Simulation summary

According to r2SCAN ΔSCF on r2SCAN+rVV10 geometries, a Hf atom (in C7H12HfNO; bonded to O, N and 5 C, and to 2 O of the surface) of the adsorbed product of the step O-Hf(C5H5)(NMe2)2* + H2O → O-Hf(C5H5)(NMe2)(OH)* + HNMe2 (earlier: HfCp(NMe2)3 binds at O-H and loses NMe2 as HNMe2) on (1̄11)-oriented monoclinic HfO₂ after surface hydroxylation (2.3 × 10¹⁴ terminal and 2.3 × 10¹⁴ bridging OH groups/cm²) (θ = 0.76 nm⁻²) (remark: not checked against measurements; the product may have lower forms; less sure for a transition metal in a compound) has a Hf 4f7/2 BE shift vs. Hf bound to 3 N and 5 C in CpHf(NMe2)3 vapor of 0.77 eV, an initial-state part of the Hf 4f7/2 shift (relative to Hf bonded to 3 N and 5 C in gaseous HfCp(NMe2)3) of 1.56 eV and a final-state (screening) part of the Hf 4f7/2 shift (relative to Hf bonded to 3 N and 5 C in gaseous HfCp(NMe2)3) of -0.79 eV.
At the HSE06 ΔSCF on r2SCAN+rVV10 geometries level, a Hf atom (bonded to 4 O, and to O of the surface) of intact adsorbed Hf(OEt)4 on hydroxylated α-cristobalite SiO₂(101) (single silanols, 4.9 OH/nm²) (θ = 0.61 nm⁻²) (remark: not checked against measurements; at best metastable, as a reacted form is lower; less sure for a transition metal in a compound) shows a core-level Hf 4f7/2 binding-energy shift (relative to Hf bonded to 4 O in gaseous Hf(OEt)4) of 0.18 eV.
At the PBEsol ΔSCF on r2SCAN+rVV10 geometries level, a Hf atom (in Cl3Hf; bonded to 3 Cl, and to 2 F of the surface) of reacted HfCl4 (split into Cl3FHf (with F from the slab, on F) and Cl (on Si)) on F-terminated Si(111) (one F per top-layer Si atom) (θ = 0.87 nm⁻²) (remark: not checked against measurements; an idealized termination; other products may be lower; less sure for a transition metal in a compound) shows a Hf 4f7/2 XPS peak shift in binding energy, referenced to Hf with 4 bonded Cl neighbours in HfCl₄ vapour of -0.67 eV.